{"compound": "r-BN", "space_group": "R3m", "system": "neutral B vacancy, 32-atom cell", "method": "LDA", "largest local magnetic moment (spin contribution) [μ_B]": 0.812}